Li on Mg's site next to Sc on Mg's site in MgO [Fm-3m] (charge +1, spin 1/2, about Cs symmetry, nucleus: O with 5 Mg at 2.14 to 2.21 Å and 1 Li at 2.32 Å, with the most spin) was studied in DD-PBE0 on HSE06 geometries (remark: HSE06, which gave the structure, may spread the hole too far), where its isotropic hyperfine parameter a for ¹⁷O equals -44.0 MHz, its axial component of the ¹⁷O hyperfine tensor, (A∥ − A_iso)/2 equals -115 MHz, its ¹⁷O nuclear quadrupole coupling e²Qq/h equals -15.2 MHz and its spin-up minus spin-down electron count in the atom's Voronoi cell equals 0.766 electrons.
Ag_Zn-Si_Zn in ZnO (charge +2, spin 1/2, about C1 symmetry, nucleus: O with 3 Zn at 1.93 to 2.02 Å and 1 Ag at 2.09 Å, 2.09 Å from the atom with the most spin) was studied in DD-PBE0 on HSE06 geometries, where its isotropic hyperfine parameter a for ¹⁷O equals -15.6 MHz, its axial component of the ¹⁷O hyperfine tensor, (A∥ − A_iso)/2 equals -20.2 MHz, its ¹⁷O nuclear quadrupole coupling e²Qq/h equals -1.47 MHz and its spin-up minus spin-down electron count in the atom's Voronoi cell equals 0.118 electrons.
Be_Al in alpha-Al2O3 [R-3c, #167] (charge 0, spin 1/2, about C1 symmetry, nucleus: O with 3 Al at 1.87 to 2.00 Å, with the most spin) was studied in PBEsol on HSE06 geometries, where its isotropic hyperfine parameter a for ¹⁷O equals -24.7 MHz, its axial component of the ¹⁷O hyperfine tensor, (A∥ − A_iso)/2 equals -84.0 MHz, its ¹⁷O nuclear quadrupole coupling e²Qq/h equals -7.91 MHz and its spin-up minus spin-down electron count in the atom's Voronoi cell equals 0.544 electrons.
Within PBEsol on HSE06 geometries, N_O-Si_Zr in monoclinic ZrO2 (charge +2, spin 1/2, on the O site with 3 Zr at a mean 2.09 Å, about C1 symmetry, nucleus: O with 1 N at 1.36 Å and 2 Zr at 2.08 to 2.20 Å, 1.36 Å from the atom with the most spin) is found to have an isotropic hyperfine parameter a for ¹⁷O of -7.51 MHz, an axial component of the ¹⁷O hyperfine tensor, (A∥ − A_iso)/2 of -32.0 MHz, a ¹⁷O nuclear quadrupole coupling e²Qq/h of -9.89 MHz and a spin-up minus spin-down electron count in the atom's Voronoi cell of 0.191 electrons.
Nb on Hf's site next to Si on Hf's site in monoclinic HfO2 [P21/c] (charge -1, spin 1, about C1 symmetry, nucleus: O with 2 Hf at 2.01 to 2.07 Å and 1 Nb at 2.15 Å, 2.15 Å from the atom with the most spin) was studied in HSE06, where its isotropic hyperfine parameter a for ¹⁷O equals 2.30 MHz, its axial component of the ¹⁷O hyperfine tensor, (A∥ − A_iso)/2 equals -1.89 MHz, its ¹⁷O nuclear quadrupole coupling e²Qq/h equals -1.63 MHz, its EFG asymmetry parameter η equals 0.50, its spin-up minus spin-down electron count in the atom's Voronoi cell equals 0.070 electrons and its s-projected spin magnetization within the atom's PAW sphere equals -0.001 electrons.
Within HSE06, vanadium replacing Ti in anatase TiO2 (charge -1, spin 1, about C2v symmetry, nucleus: O with 1 V at 1.93 Å and 2 Ti at 1.94 to 1.95 Å, 1.93 Å from the atom with the most spin) is found to have an isotropic hyperfine parameter a for ¹⁷O of 3.04 MHz, an axial component of the ¹⁷O hyperfine tensor, (A∥ − A_iso)/2 of -1.91 MHz, a ¹⁷O nuclear quadrupole coupling e²Qq/h of -0.98 MHz, an EFG asymmetry parameter η of 0.66, a spin-up minus spin-down electron count in the atom's Voronoi cell of -0.005 electrons and a s-projected spin magnetization within the atom's PAW sphere of -0.001 electrons.
Ca_Ga-Hf_Ga in monoclinic Ga2O3 (charge +1, spin 1/2, on the Ga site with 6 O at a mean 2.00 Å and the Ga site with 6 O at a mean 2.00 Å, about C1 symmetry, nucleus: O with 3 Ga at 1.84 to 1.97 Å, 2.77 Å from the atom with the most spin) was studied in DD-PBE0 on HSE06 geometries, where its isotropic hyperfine parameter a for ¹⁷O equals -14.2 MHz, its axial component of the ¹⁷O hyperfine tensor, (A∥ − A_iso)/2 equals -10.9 MHz, its ¹⁷O nuclear quadrupole coupling e²Qq/h equals 4.25 MHz and its spin-up minus spin-down electron count in the atom's Voronoi cell equals 0.060 electrons.
Within r2SCAN on HSE06 geometries, Ga_Hf-N_O in ordered Hf0.5Zr0.5O2 [Pc, #7] (polar orthorhombic phase, Hf and Zr in alternate (001) planes, charge +3, spin 1/2, on the O site with 1 Hf and 2 Zr at a mean 2.11 Å, about C1 symmetry, nucleus: O with 1 N at 1.35 Å, 1 Hf at 2.16 Å and 1 Zr at 2.36 Å, 1.35 Å from the atom with the most spin) (remark: in a test radical the isotropic part was over 25% off the all-electron value) is found to have an isotropic hyperfine parameter a for ¹⁷O of -16.9 MHz and an axial component of the ¹⁷O hyperfine tensor, (A∥ − A_iso)/2 of -21.8 MHz.
La_Hf-Ti_Hf in HfSiO4 [I41/amd, #141] (charge +1, spin 1, about C1 symmetry, nucleus: O with 1 Si at 1.65 Å and 1 Hf at 2.08 Å, 7.05 Å from the atom with the most spin) was studied in HSE06, where its isotropic hyperfine parameter a for ¹⁷O equals -28.9 MHz, its axial component of the ¹⁷O hyperfine tensor, (A∥ − A_iso)/2 equals -44.3 MHz, its ¹⁷O nuclear quadrupole coupling e²Qq/h equals -8.93 MHz, its EFG asymmetry parameter η equals 0.81, its spin-up minus spin-down electron count in the atom's Voronoi cell equals 0.540 electrons and its s-projected spin magnetization within the atom's PAW sphere equals 0.011 electrons.
Bi_Y in cubic Y2O3 (charge +1, spin 1/2, on the Y site with 6 O at a mean 2.28 Å, about S6 symmetry, nucleus: O with 4 Y at 2.24 to 2.33 Å, 4.7 Å from the atom with the most spin, mean of 6 alike) was studied in DD-PBE0 on HSE06 geometries (remark: this charge is never the stable one), where its isotropic hyperfine parameter a for ¹⁷O equals -1.26 MHz, its axial component of the ¹⁷O hyperfine tensor, (A∥ − A_iso)/2 equals -0.77 MHz, its ¹⁷O nuclear quadrupole coupling e²Qq/h equals -0.81 MHz and its spin-up minus spin-down electron count in the atom's Voronoi cell equals 0.004 electrons.
Within PBEsol on HSE06 geometries, Co_Ge in rutile GeO2 [P42/mnm, #136] (charge 0, spin 1/2, about D2h symmetry, nucleus: O with 1 Co at 1.87 Å and 2 Ge at 1.89 Å, 1.87 Å from the atom with the most spin, mean of 2 alike) is found to have an isotropic hyperfine parameter a for ¹⁷O of -1.99 MHz, an axial component of the ¹⁷O hyperfine tensor, (A∥ − A_iso)/2 of -10.8 MHz, a ¹⁷O nuclear quadrupole coupling e²Qq/h of 7.66 MHz and a spin-up minus spin-down electron count in the atom's Voronoi cell of 0.057 electrons.
Hf_Si-Li_i in α-quartz SiO2 [P3221, #154] (charge 0, spin 1/2, about C2 symmetry, nucleus: O with 2 Si at 1.61 Å, 3.43 Å from the atom with the most spin, mean of 2 alike) was studied in r2SCAN on HSE06 geometries (remark: this charge is never the stable one; in a test radical the isotropic part was over 25% off the all-electron value), where its isotropic hyperfine parameter a for ¹⁷O equals -26.6 MHz and its axial component of the ¹⁷O hyperfine tensor, (A∥ − A_iso)/2 equals -1.29 MHz.
N_O-N_O in InGaZnO4 [P2/m, #10] (Ga and Zn ordered in rows, charge +1, spin 1/2, on the O site with 2 Ga and 2 Zn at a mean 1.99 Å and the O site with 2 Ga and 2 Zn at a mean 1.99 Å, about C2h symmetry, nucleus: O with 2 Ga at 1.88 to 2.16 Å and 2 Zn at 1.97 to 1.99 Å, 3.32 Å from the atom with the most spin, mean of 4 alike) was studied in PBEsol on HSE06 geometries, where its isotropic hyperfine parameter a for ¹⁷O equals -3.08 MHz, its axial component of the ¹⁷O hyperfine tensor, (A∥ − A_iso)/2 equals -1.86 MHz and its spin-up minus spin-down electron count in the atom's Voronoi cell equals 0.011 electrons.
Within HSE06, Rh on Sn's site in rutile SnO2 [P42/mnm] (charge +1, spin 1, about D2h symmetry, nucleus: O with 1 Rh at 1.95 Å and 2 Sn at 2.14 Å, 1.95 Å from the atom with the most spin, mean of 2 alike) is found to have an isotropic hyperfine parameter a for ¹⁷O of -5.09 MHz, an axial component of the ¹⁷O hyperfine tensor, (A∥ − A_iso)/2 of -9.06 MHz, a spin-up minus spin-down electron count in the atom's Voronoi cell of 0.142 electrons, a s-projected spin magnetization within the atom's PAW sphere of 0.002 electrons and an integrated p spin density inside the atomic PAW sphere of 0.113 electrons.